## monoclinic CaB12H12 (calcium dodecahydro-closo-dodecaborate) in C2/c, monoclinic
r2SCAN results
static dielectric constant ε_0: 5.6

## orthorhombic Ag2CrO4 (silver chromate) in Pnma, orthorhombic
r2SCAN results
static dielectric constant ε_0: 11.6